Computed values

With r2SCAN+rVV10, we obtain for a 2D In2S3 monolayer of the α-In2Se3 structure type (at -2% biaxial strain, uniform polarization reversal at fixed lattice, starting with the fourfold metal below and sixfold above, s is the path length over all atoms) (remark: not checked against measurements) a V(top vacuum) − V(bottom vacuum) at s = 2.82 Å of -0.06 V, a V(top vacuum) − V(bottom vacuum) at s = 3.26 Å of 0.37 V, a V(top vacuum) − V(bottom vacuum) at s = 3.61 Å of 0.76 V, a V(top vacuum) − V(bottom vacuum) at s = 4 Å of 1.15 V, a V(top vacuum) − V(bottom vacuum) at s = 4.42 Å of 1.44 V and a V(top vacuum) − V(bottom vacuum) at s = 4.93 Å of 1.63 V.